Computed values

triclinic La3Zn8GaIn3 (space group P-1, triclinic), middle pair
functional: DFT-r2SCAN
density of states within about 0.4 eV of the Fermi energy: 0.388 states/eV per atom
pair interaction energy E_int (negative values indicate attraction): 0.041 eV

hexagonal Ti3SiN2 (space group P6_3/mmc, hexagonal), Ge dopant on a Si site (Ge_Si), 1 in 8
functional: DFT-HSE06
density of states within about 0.4 eV of the Fermi energy: 0.285 states/eV per atom

Ta2Co (space group I4/mcm), Nb substituting for Ta, 1 in 16
functional: BEEF-vdW
density of states within about 0.4 eV of the Fermi energy: 0.957 states/eV per atom

trigonal NbS (space group P3m1, trigonal), Li dopant on a Nb site (Li_Nb), 1 in 18
functional: DFT-PBEsol
density of states within about 0.4 eV of the Fermi energy: 0.540 states/eV per atom

cubic TiW2Mn (space group F-43m, cubic), Mo dopant on a Mn site (Mo_Mn), 1 in 8
functional: optB88-vdW
density of states within about 0.4 eV of the Fermi energy: 0.702 states/eV per atom

tetragonal MgPd4In3 (space group I4/mmm, tetragonal)
functional: DFT (LDA)
density of states within about 0.4 eV of the Fermi energy: 0.348 states/eV per atom

beta-NiAl, vanadium dopant on an Al site, 1 in 16
functional: DFT-r2SCAN
density of states within about 0.4 eV of the Fermi energy: 0.482 states/eV per atom
spin polarization near E_F: -1.96 %
total spin moment per cell: 1.914 μB
maximum site-projected spin moment: 1.074 μB

hexagonal Mg3RhPd2Ga3 (space group P-62m, hexagonal), Ca dopant on a Mg site (Ca_Mg), 1 in 9
functional: HISS
density of states within about 0.4 eV of the Fermi energy: 0.271 states/eV per atom

orthorhombic TaNb3W4 (space group Pmmm, orthorhombic), Mo dopant on a W site (Mo_W) (next to 8 Nb), 12.5% Mo
functional: DFT-PBEsol
density of states within about 0.4 eV of the Fermi energy: 0.673 states/eV per atom

Pd6Se7Cl (space group P21/m), middle pair
functional: vdW-DF3-opt2
density of states within about 0.4 eV of the Fermi energy: 0.574 states/eV per atom

rhombohedral BaAuZnIn (space group R3m, rhombohedral), Cd dopant on an In site (Cd_In), 1 in 8
functional: DFT-r2SCAN
density of states within about 0.4 eV of the Fermi energy: 0.608 states/eV per atom

monoclinic Ir3PtGe4 (space group Pm, monoclinic), Al dopant on a Ge site (Al_Ge) (next to 4 Ir and 2 Pt), 1 in 16
functional: DFT-HSE06
density of states within about 0.4 eV of the Fermi energy: 0.271 states/eV per atom

tetragonal ScHfP2 (space group I4_1/amd, tetragonal), Y dopant on a Hf site (Y_Hf), 1 in 8
functional: DFT-r2SCAN
density of states within about 0.4 eV of the Fermi energy: 0.292 states/eV per atom

monoclinic La2PtSi (space group P2_1/m, monoclinic)
functional: vdW-DF3-opt1
density of states within about 0.4 eV of the Fermi energy: 0.854 states/eV per atom

trigonal Ba2Ag (space group P31m, trigonal), Pd dopant on an Ag site (Pd_Ag) (site 1 of 2), 1 in 9
functional: DFT-r2SCAN
density of states within about 0.4 eV of the Fermi energy: 1.069 states/eV per atom

rhombohedral LaCuO3 (space group R-3c, rhombohedral), Mn dopant on a Cu site (Mn_Cu), 1 in 8
functional: DFT-PBEsol
density of states within about 0.4 eV of the Fermi energy: 0.283 states/eV per atom
spin polarization near E_F: 6.01 %
total spin moment per cell: 3.702 μB
maximum site-projected spin moment: 2.446 μB